Calculated properties

With DFT-PBEsol, we obtain for an isolated Ag adatom on Al(111) under 1.5% biaxial tensile strain (remark: the same calculation in r2SCAN+rVV10 missed its lab check on metal adatoms) an E_ads (vs. isolated atom, negative = bound) of -2.559 eV.